Computed values

At the PBEsol at r2SCAN's lattice level, interstitial C in alpha-quartz SiO2 (space group P3221) (charge -1, C1 symmetry) shows a bond length C-O (at the defect) of 1.337 Å. According to PBEsol at r2SCAN's lattice, F substituting for O adjacent to C substituting for O (F_O–C_O) in monoclinic HfO2 (C1-symmetric defect at the 3-fold O site, q = +2) has a bond length C-O (at the defect) of 1.440 Å and a mean distance from F to 3 Hf neighbours (for the defect's F) of 2.207 Å. At the r2SCAN+rVV10 level, a C atom (in CO; bonded to O, and to Ir of the surface; one of 2 alike) of reacted Cr(CO)6 (split into C4CrO4 (on Ir) and 2 × CO (on Ir)) on adsorbate-free Ir(111) (coverage = 0.98/nm2) (remark: other products may be lower) shows a bond length C-O of 1.15 Å, a bond length C-Ir (to the surface) of 1.84 Å and a height above the adsorbate-free surface's top heavy atom of 2.1 Å. At the r2SCAN+rVV10 level, a C atom (bonded to O and 2 C; one of 2 alike) of intact adsorbed acetylacetone (enol) on amorphous Al2O3 bearing 7.2 OH groups per square nanometer (coverage = 0.90/nm2) (remark: one small patch, and a learned potential made the glass; the surface is metastable, as it has a lower form) shows a bond length C-O of 1.29 Å, a shortest bond length C-C of 1.41 Å, a longest bond length C-C of 1.48 Å and a height above the adsorbate-free surface's top heavy atom of 0.4 Å.